First-principles data

## amorphous 1:2:1 indium-gallium-zinc oxide, In atom (bonded to 6 O; 3.55 Å from the defect) at an O vacancy (charge +2; the missing O was bonded to 2 In and 1 Ga; nearest metals In at 2.4 Å, Ga at 2.6 Å, Ga at 2.8 Å, In at 3.0 Å and Ga at 3.2 Å)
HSE06 on r²SCAN geometries results
remark: such values missed their lab check, which had only other elements; a learned potential made the glass
¹¹⁵In C_Q: -150 MHz

## amorphous InGaZnO4 (cooled at 270 K/ps), In atom (bonded to 5 O; to 6 O without the defect; 2.26 Å from the defect) at an O vacancy (charge 0; the missing O was bonded to 2 In, 1 Ga and 1 Zn; nearest metals Ga at 1.6 Å, In at 1.9 Å, Zn at 2.0 Å, In at 2.3 Å and In at 3.6 Å)
LAK on r²SCAN geometries results
remark: such values missed their lab check, which had only other elements; a learned potential made the glass
¹¹⁵In C_Q: 217 MHz